DFT results

| crystal | space group | measured | functional | remark | B/G | speed of sound (longitudinal) [km/s] | shear-wave speed c_s [km/s] | average acoustic velocity [km/s] | θ_D [K] | minimum phonon thermal conductivity [W/m-K] |
|---|---|---|---|---|---|---|---|---|---|---|
| NbVW6 | Cmmm | - | r²SCAN | metallic, and in good metals electrons carry most of the heat | 2.23 | 5.28 | 2.79 | 3.12 | 371 | 0.96 |
| O3W | P2_1/c | O3W (phase not stated): Debye temperature = 380 K (1 to 55 K, calorimetric, heat capacity) | r²SCAN | - | 0.97 | 3.91 | 2.58 | 2.83 | 355 | 0.90 |
| ordered Ta0.5Nb2.5W | I4/mmm | - | r²SCAN | metallic, and in good metals electrons carry most of the heat | 5.02 | 4.64 | 1.84 | 2.09 | 240 | 0.69 |
| As2Si2TaV | P4mm | - | r²SCAN | metallic, and in good metals electrons carry most of the heat | 1.43 | 6.27 | 3.77 | 4.17 | 502 | 1.3 |